Simulation summary

Compound  Symmetry  System  Method  Result  measured
AlBrCsF₂  Imm2  using the CsTlBrF₂ cell parameters  AM05  computed band gap 2.7 eV  -
SbTi₃  Pm3̄n  -  DFT (PBE)  lattice constant a 5.219 Å; crystallographic density Dx 6.198 g cm⁻³; average nearest-neighbor distance 2.687 Å  a = 5.219 Å (Cr3Si type (A15))
HfVSi2  Pmn21  -  PET-OMat-S (machine-learned potential)  mean atomic volume 15 Å^3/atom  -
Cd₇Sn  P4/mmm  [001]–[100] shear strain: +3%  r2SCAN meta-GGA  average DOS within approximately ±0.2 eV of the Fermi level 0.348 states/eV per atom; shearing stress -0.361 GPa  -